rev-vdW-DF2 run on clean Cu(111), ordered monolayer of the phosphonic acid C8H19O3P (R-PO(OH)2 → RPO3* + H2, R = octyl), coverage 3.64 molecules nm⁻², 1 per surface cell finished: number of gauche dihedrals in the tail chains = 0 per cell, mean number of adsorbate–substrate bonds = 5 per molecule, average O–Cu bond length (molecule–surface) = 2.09 Å